Relaxed structures from a DFT study of interstitial Zn at the As core of the 90° Shockley partial in AlAs (F-43m)

They can include metastable forms and reference structures, such as a clean host or a free molecule. Learned potentials proposed many of the starting structures, and made any amorphous part.

The defect in the dipole's cell (Al288As288Zn, charge +3, net moment 1 μB), relaxed in r2SCAN:
577
Lattice="19.6482 -19.728 0.0167 22.0094 19.728 -0.0284 0 0 16.0645" pbc="T T T"
Al 22.732 -16.012 0.016
As 22.628 -13.557 0.016
Al 18.004 -12.742 0.011
Al 24.912 -12.688 0.011
As 10.987 -10.286 0.018
As 17.978 -10.279 0.011
As 24.894 -10.243 0.012
Al 13.323 -9.46 0.006
Al 20.301 -9.455 0.012
Al 27.199 -9.431 0.003
As 20.345 -6.992 0.013
As 27.224 -6.985 0.014
Al 15.72 -6.177 0.01
Al 22.665 -6.157 0.015
Al 29.536 -6.207 0.028
Al 8.627 -6.146 0.012
As 8.553 -3.673 0.011
As 15.849 -3.71 0.009
As 22.796 -3.694 0.015
As 29.587 -3.749 0.023
Al 18.214 -2.887 0.018
Al 25.123 -2.859 0.014
As 18.541 -0.436 0.026
Al 8.016 0.446 0.026
Al 20.882 0.42 0.024
As 21.166 2.87 0.01
As 14.345 3.034 -0.007
Al 23.501 3.713 0.009
Al 30.603 3.658 0.033
Al 16.67 3.758 0.006
As 30.629 6.131 0.009
As 16.733 6.194 0.007
As 23.619 6.17 0.006
Al 19.039 7.003 0.001
Al 25.949 6.99 0.007
Al 32.974 6.953 -0.013
As 12.153 9.462 0.001
As 19.065 9.452 -0.004
As 25.998 9.454 -0.001
Al 14.47 10.22 0.01
Al 21.371 10.274 -0.01
Al 28.324 10.276 0.002
As 14.454 12.654 0.03
As 28.314 12.746 -0.012
Al 23.65 13.559 -0.021
Al 31.911 -3.065 0.138
As 3.506 -0.422 0.054
Al 14.048 0.642 0.17
As 32.423 -0.656 0.499
Al 11.502 0.685 1.506
As 34.646 -0.619 1.615
As 12.249 -3.607 1.886
Al 39.459 0.444 1.89
As 10.962 3.016 1.927
As 20.101 15.979 1.948
As 16.973 -16.867 1.997
Al 19.293 -16.021 2.023
As 19.166 -13.57 2.021
As 26.068 -13.513 2.005
Al 14.462 -12.803 2.017
Al 21.476 -12.734 2.023
As 14.474 -10.316 2.02
As 21.451 -10.278 2.02
As 28.334 -10.239 2.01
Al 16.808 -9.478 2.023
Al 30.645 -9.475 2.023
Al 9.822 -9.434 2.029
Al 23.756 -9.435 2.023
As 16.861 -7.002 2.027
As 23.797 -6.98 2.022
As 30.64 -7.043 2.037
As 9.844 -6.936 2.019
Al 19.201 -6.178 2.025
Al 26.106 -6.155 2.022
Al 12.19 -6.11 1.966
As 5.056 -3.68 2.019
As 19.34 -3.711 2.031
As 26.217 -3.697 2.026
Al 35.17 -3.04 1.957
Al 14.675 -2.873 1.991
Al 21.687 -2.865 2.027
Al 28.529 -2.896 2.038
Al 7.378 -2.834 2.047
As 22.03 -0.414 2.017
As 28.792 -0.436 1.998
Al 4.671 0.436 2.038
Al 17.458 0.421 2.029
Al 24.405 0.424 1.996
As 4.241 2.874 2.003
As 17.728 2.869 2.015
As 24.664 2.877 2.006
Al 34.137 3.578 1.965
Al 20.048 3.709 2.015
Al 27.025 3.683 2.005
Al 6.491 3.773 1.958
Al 13.238 3.853 1.999
As 34.129 6.067 1.997
As 20.159 6.164 2.01
As 27.119 6.152 2.007
As 13.291 6.27 2.01
Al 15.609 7.011 2.017
Al 22.475 6.999 2.01
Al 29.459 6.967 2.024
Al 8.702 7.057 1.965
As 15.618 9.446 2.024
As 29.503 9.449 2.009
As 22.521 9.458 2.003
Al 17.919 10.258 2.004
Al 24.838 10.285 2.003
As 17.893 12.707 1.988
As 24.824 12.75 1.993
Al 20.191 13.527 1.98
Al 27.143 13.579 1.997
Al 22.379 16.837 1.964
As 22.113 19.299 1.952
Al 32.96 -6.343 2.077
As 32.946 -3.929 2.14
As 7.078 -0.367 2.132
As 15.117 -0.432 2.077
As 31.704 2.822 2.081
Al 31.053 0.433 2.189
As 11.662 -0.399 3.739
Al 11.15 -2.837 3.943
As 38.643 -0.517 3.944
Al 34.155 0.382 3.852
As 20.459 -16.863 4.025
Al 22.753 -16.012 4.031
As 15.619 -13.679 4.027
As 22.636 -13.559 4.028
Al 17.963 -12.801 4.028
Al 24.928 -12.711 4.024
As 10.983 -10.302 4.032
As 17.96 -10.328 4.026
As 24.903 -10.259 4.026
Al 20.286 -9.478 4.027
Al 13.309 -9.447 4.017
Al 27.202 -9.428 4.022
As 20.345 -7.012 4.027
As 27.225 -6.98 4.031
As 13.342 -6.948 3.998
Al 15.698 -6.158 4.027
Al 22.665 -6.161 4.03
Al 29.534 -6.196 4.044
Al 8.683 -6.069 4.03
As 36.357 -3.752 3.976
As 15.797 -3.678 4.034
As 22.809 -3.7 4.031
As 8.708 -3.545 4.031
Al 3.833 -2.881 4.021
Al 18.183 -2.879 4.026
Al 25.135 -2.855 4.043
As 3.539 -0.42 4.026
As 25.472 -0.405 4.045
Al 1.199 0.419 4
Al 20.874 0.421 4.02
As 35.273 2.682 4.009
As 14.301 2.89 3.983
As 21.172 2.871 4.017
As 28.158 2.873 4.046
As 7.593 3.034 4.01
Al 37.763 3.569 3.986
Al 16.617 3.707 4.018
Al 23.509 3.711 4.013
Al 9.866 3.863 3.959
As 16.713 6.157 4.023
As 23.628 6.172 4.013
As 9.855 6.285 3.97
Al 32.96 6.932 4.014
Al 19.024 6.981 4.018
Al 25.959 6.999 4.012
Al 12.157 7.064 4.014
As 19.058 9.434 4.011
As 12.157 9.491 4.02
As 26.013 9.47 4.008
Al 14.48 10.234 4.041
Al 21.365 10.266 4.011
Al 28.343 10.303 4.013
As 21.338 12.724 4.001
As 28.359 12.792 4.002
Al 16.755 13.514 3.996
Al 23.644 13.552 3.999
As 23.542 16.013 3.986
Al 19.003 16.763 3.987
As 29.592 -3.742 4.057
Al 31.893 -2.984 4.121
As 18.509 -0.425 4.056
Al 14 0.447 4.064
Al 27.82 0.43 4.083
Al 30.534 3.662 4.102
As 30.611 6.131 4.051
As 14.474 12.666 4.068
As 31.955 -0.508 4.213
Al 7.952 0.645 4.193
Zn 36.645 0.364 4.673
Al 10.481 0.69 5.559
As 16.958 -16.914 6.035
Al 19.284 -16.039 6.028
As 19.159 -13.584 6.035
As 26.071 -13.505 6.043
Al 14.456 -12.804 6.033
Al 21.472 -12.742 6.034
As 14.471 -10.319 6.016
As 21.448 -10.283 6.035
As 28.345 -10.234 6.026
Al 16.805 -9.484 6.028
Al 30.654 -9.453 6.042
Al 9.82 -9.437 6.039
Al 23.755 -9.434 6.029
As 16.86 -7.012 6.022
As 23.8 -6.977 6.036
As 30.658 -7.017 6.049
As 9.843 -6.939 6.037
Al 19.197 -6.184 6.028
Al 12.188 -6.115 6.021
Al 26.112 -6.146 6.04
As 5.045 -3.7 6.026
As 19.33 -3.721 6.023
As 12.249 -3.61 6.017
Al 35.248 -2.994 6.008
Al 7.364 -2.862 6.029
Al 21.67 -2.873 6.027
As 34.906 -0.574 6.001
As 21.976 -0.421 6.022
Al 24.302 0.441 6.018
Al 39.536 0.381 6.036
As 4.24 2.883 6.029
As 17.716 2.862 6.026
As 24.634 2.888 6.031
As 10.953 3.025 5.962
Al 20.045 3.699 6.024
Al 26.984 3.72 6.044
Al 13.261 3.786 5.984
As 34.127 6.067 6.021
As 13.283 6.219 6.011
As 20.159 6.157 6.024
As 27.102 6.179 6.032
Al 15.598 6.995 6.03
Al 22.478 6.989 6.022
Al 8.71 7.057 5.994
As 15.616 9.434 6.046
As 22.521 9.449 6.018
As 29.497 9.46 6.029
Al 17.919 10.25 6.018
Al 24.838 10.275 6.017
As 17.897 12.7 6.007
As 24.82 12.74 6.008
Al 20.195 13.525 6.023
Al 27.138 13.562 6.009
As 20.109 15.979 6.025
Al 22.395 16.83 6.012
As 22.204 19.297 6.035
Al 32.964 -6.253 6.081
As 32.972 -3.814 6.133
As 26.236 -3.687 6.053
Al 28.553 -2.863 6.077
Al 14.657 -2.849 6.062
As 6.919 -0.415 6.128
As 14.956 -0.382 6.148
As 28.937 -0.416 6.134
Al 4.58 0.437 6.059
Al 17.369 0.42 6.062
As 31.717 2.824 6.146
Al 34.128 3.577 6.066
Al 6.494 3.782 6.055
Al 29.445 6.982 6.053
Al 31.337 0.397 6.38
As 10.368 -0.409 7.767
Al 36.005 0.423 7.905
As 20.451 -16.861 8.044
As 15.67 -13.578 8.039
As 22.633 -13.557 8.042
Al 17.996 -12.749 8.044
Al 24.915 -12.683 8.039
As 10.978 -10.298 8.049
As 17.973 -10.286 8.04
As 24.897 -10.239 8.038
Al 13.314 -9.473 8.028
Al 20.296 -9.459 8.041
Al 27.202 -9.427 8.034
As 13.366 -6.99 8.008
As 20.338 -6.997 8.042
As 27.23 -6.981 8.044
Al 15.714 -6.184 8.032
Al 22.657 -6.161 8.041
Al 8.627 -6.149 8.049
As 36.335 -3.816 8.027
As 15.844 -3.715 8.029
As 22.776 -3.7 8.042
Al 10.884 -2.858 7.956
Al 18.207 -2.891 8.035
Al 25.095 -2.856 8.04
As 18.536 -0.441 8.023
As 25.37 -0.402 8.039
As 38.327 -0.444 7.999
Al 20.865 0.422 8.024
Al 27.689 0.447 8.026
As 35.454 2.831 8.02
As 7.634 2.904 8.039
As 21.164 2.871 8.035
As 14.346 3.035 8.033
Al 23.497 3.716 8.041
Al 37.787 3.694 8.015
Al 9.858 3.839 7.99
Al 16.675 3.757 8.037
As 16.736 6.194 8.038
As 23.618 6.173 8.037
As 9.852 6.262 8
Al 32.952 6.937 8.032
Al 12.159 7.03 8.021
Al 19.043 7.003 8.033
Al 25.947 6.996 8.045
As 12.157 9.46 8.021
As 19.068 9.453 8.031
As 25.996 9.459 8.033
Al 21.376 10.27 8.031
Al 28.324 10.275 8.04
As 21.354 12.725 8.03
As 28.314 12.746 8.025
Al 16.749 13.473 8.024
Al 23.659 13.555 8.025
As 23.569 16.014 8.022
Al 18.934 16.817 8.018
Al 22.741 -16.012 8.051
Al 29.542 -6.205 8.059
As 29.613 -3.752 8.075
As 8.555 -3.675 8.056
Al 3.864 -2.876 8.054
As 3.578 -0.416 8.11
Al 1.239 0.428 8.088
Al 8.02 0.46 8.133
As 28.124 2.881 8.062
Al 30.509 3.66 8.136
As 30.601 6.131 8.072
Al 14.465 10.244 8.05
As 14.446 12.686 8.078
Al 31.927 -3.029 8.203
Al 14.082 0.639 8.216
As 32.326 -0.608 8.603
Al 11.555 0.673 9.605
As 34.702 -0.588 9.704
As 12.264 -3.621 9.912
As 16.986 -16.855 10.036
As 19.173 -13.563 10.048
As 26.061 -13.505 10.033
Al 14.461 -12.788 10.049
As 14.47 -10.304 10.044
As 21.449 -10.278 10.048
As 28.335 -10.245 10.038
Al 30.653 -9.497 10.047
As 23.785 -6.987 10.049
Al 26.093 -6.17 10.048
Al 12.194 -6.118 9.992
As 26.182 -3.713 10.045
Al 35.148 -3.013 10
Al 14.687 -2.869 10.018
As 28.739 -0.457 10.01
Al 17.5 0.419 10.046
Al 24.263 0.444 10.042
Al 39.391 0.426 10.008
As 4.233 2.872 10.04
As 17.74 2.868 10.043
As 10.96 3 9.99
Al 34.159 3.566 10.033
Al 20.054 3.709 10.046
Al 6.476 3.785 10.022
Al 13.236 3.845 10.047
As 34.129 6.064 10.025
As 20.164 6.164 10.042
As 13.292 6.264 10.046
Al 15.609 7.007 10.048
Al 22.478 6.998 10.046
Al 8.698 7.054 10.006
As 22.525 9.457 10.042
Al 17.921 10.254 10.044
Al 24.841 10.287 10.042
As 17.894 12.702 10.04
As 24.832 12.751 10.036
Al 20.184 13.541 10.03
Al 27.15 13.583 10.038
As 20.088 16 10.022
Al 22.372 16.844 10.019
As 22.073 19.302 10.02
Al 19.297 -16.017 10.05
Al 21.481 -12.734 10.051
Al 16.806 -9.471 10.05
Al 9.821 -9.431 10.062
Al 23.753 -9.44 10.05
As 30.652 -7.072 10.05
As 16.854 -6.997 10.054
As 9.846 -6.933 10.053
Al 32.947 -6.295 10.129
Al 19.192 -6.177 10.051
As 5.071 -3.676 10.067
As 19.317 -3.712 10.057
Al 21.657 -2.869 10.051
Al 28.488 -2.917 10.057
Al 7.388 -2.809 10.099
As 15.185 -0.437 10.092
As 21.932 -0.414 10.055
Al 4.711 0.438 10.112
As 31.717 2.768 10.138
As 24.632 2.888 10.058
Al 26.992 3.71 10.079
As 27.105 6.172 10.06
Al 29.453 6.97 10.085
As 15.619 9.443 10.051
As 29.503 9.451 10.052
As 32.902 -3.863 10.243
As 7.097 -0.348 10.228
Al 31.006 0.389 10.416
As 11.83 -0.431 11.785
Al 35.759 0.412 11.842
As 38.154 -0.425 11.932
Al 13.313 -9.434 12.046
As 13.343 -6.94 12.031
As 29.482 -3.912 12.04
As 36.297 -3.753 12.03
Al 11.19 -2.822 11.974
As 25.351 -0.415 12.05
Al 1.169 0.423 12.046
Al 27.661 0.418 11.991
As 14.323 2.886 12.018
As 35.449 2.851 12.006
As 7.558 3.021 12.045
Al 16.627 3.706 12.048
Al 37.793 3.69 12.005
Al 9.832 3.842 12.026
As 9.85 6.271 12.004
Al 32.971 6.944 12.039
Al 12.149 7.053 12.049
As 19.061 9.431 12.047
As 26.017 9.48 12.049
Al 21.364 10.268 12.046
As 21.339 12.727 12.037
As 28.371 12.801 12.039
Al 16.734 13.515 12.038
Al 23.643 13.555 12.036
As 23.539 16.015 12.027
Al 18.905 16.849 12
As 20.452 -16.856 12.058
Al 22.744 -16.016 12.067
As 15.674 -13.578 12.05
As 22.628 -13.564 12.06
Al 18 -12.748 12.054
Al 24.917 -12.724 12.058
As 10.986 -10.293 12.062
As 17.978 -10.286 12.055
As 24.881 -10.278 12.057
Al 20.299 -9.46 12.057
Al 27.18 -9.471 12.05
As 20.34 -6.999 12.057
As 27.182 -7.038 12.056
Al 29.499 -6.327 12.056
Al 15.699 -6.151 12.06
Al 22.657 -6.163 12.057
Al 8.693 -6.046 12.066
As 15.797 -3.673 12.069
As 22.774 -3.704 12.057
As 8.73 -3.521 12.074
Al 3.828 -2.874 12.06
Al 18.181 -2.876 12.064
Al 25.091 -2.871 12.053
As 3.507 -0.418 12.063
As 18.502 -0.423 12.105
Al 14.095 0.43 12.093
Al 20.85 0.425 12.081
As 28.175 2.846 12.079
As 21.163 2.873 12.06
Al 30.594 3.618 12.145
Al 23.494 3.72 12.062
As 30.627 6.104 12.097
As 16.72 6.155 12.051
As 23.624 6.179 12.055
Al 19.028 6.979 12.051
Al 25.952 7.013 12.059
As 12.152 9.478 12.053
Al 14.473 10.219 12.066
Al 28.347 10.315 12.051
As 14.464 12.648 12.092
Al 31.701 -3.045 12.24
Al 8.074 0.635 12.317
As 31.164 -0.628 12.739
Al 10.389 0.661 13.415
As 28.888 -0.609 13.845
As 34.854 -0.466 13.892
As 16.961 -16.862 14.047
Al 28.466 -3.029 14.041
Al 35.142 -2.934 14.022
Al 39.31 0.411 13.969
As 10.978 2.979 13.981
Al 34.261 3.692 14.045
Al 13.25 3.785 14.007
As 13.287 6.219 14.043
As 34.189 6.154 14.042
Al 8.702 7.047 14.023
Al 17.917 10.251 14.049
As 17.891 12.702 14.036
As 24.82 12.738 14.04
Al 20.177 13.553 14.035
Al 27.136 13.563 14.038
As 20.067 16.017 14.012
Al 22.356 16.854 14.023
As 22.032 19.313 14.007
Al 19.281 -16.028 14.061
As 19.163 -13.571 14.066
As 26.06 -13.506 14.081
Al 14.506 -12.738 14.057
Al 21.473 -12.742 14.068
As 14.491 -10.267 14.053
As 21.442 -10.285 14.068
As 28.335 -10.247 14.06
Al 16.825 -9.455 14.062
Al 23.746 -9.451 14.065
Al 30.647 -9.477 14.08
Al 9.825 -9.431 14.07
As 16.868 -6.988 14.059
As 23.774 -6.999 14.067
As 30.644 -7.045 14.086
As 9.849 -6.934 14.07
Al 32.955 -6.301 14.106
Al 19.205 -6.171 14.066
Al 26.083 -6.199 14.067
Al 12.194 -6.108 14.059
As 5.042 -3.707 14.053
As 19.332 -3.709 14.065
As 26.154 -3.749 14.066
As 12.257 -3.609 14.061
Al 21.673 -2.869 14.071
Al 7.348 -2.832 14.06
Al 14.662 -2.846 14.102
As 21.976 -0.417 14.078
Al 4.546 0.428 14.1
Al 17.384 0.421 14.121
Al 24.303 0.444 14.068
As 4.224 2.879 14.066
As 17.719 2.864 14.065
As 24.641 2.89 14.066
Al 20.042 3.7 14.066
Al 26.998 3.71 14.058
Al 6.478 3.782 14.07
As 20.158 6.156 14.061
As 27.109 6.173 14.063
Al 15.6 6.989 14.057
Al 22.473 6.991 14.06
Al 29.452 6.985 14.075
As 15.618 9.425 14.069
As 22.52 9.449 14.051
As 29.503 9.462 14.058
Al 24.836 10.277 14.053
As 32.928 -3.867 14.151
As 6.83 -0.419 14.153
As 14.991 -0.385 14.204
As 31.929 2.834 14.152
Al 32.611 0.45 14.361
As 10.368 -0.396 15.721
Al 35.961 0.427 15.884
As 36.308 -3.784 16.009
Al 10.876 -2.828 15.983
As 25.525 -0.41 16.006
As 38.269 -0.442 16.016
Al 1.173 0.422 16.046
Al 27.902 0.434 15.984
As 35.467 2.848 16.048
As 7.64 2.897 16.046
As 28.211 2.872 16.037
Al 37.797 3.706 16.031
Al 9.866 3.83 15.972
As 9.85 6.257 16.026
Al 12.155 7.031 16.049
As 21.346 12.73 16.037
Al 16.738 13.491 16.039
As 23.552 16.018 16.023
Al 18.916 16.822 16.024
As 20.439 -16.858 16.074
As 15.678 -13.566 16.071
As 13.37 -6.978 16.052
Al 3.846 -2.874 16.064
